Calculations on initially bare Cu(100), after adsorbing 1.0 I per nm² (1.01 nm² cell) with r²SCAN+rVV10 (remark: from a provisional projection) yield a mean ICOHP of the intact back bonds to Cu before the modification (surface Cu bonded to 1 I of the added atoms) of -0.91 eV and a mean ICOHP of the intact back bonds to Cu after the modification (surface Cu bonded to 1 I of the added atoms) of -0.86 eV.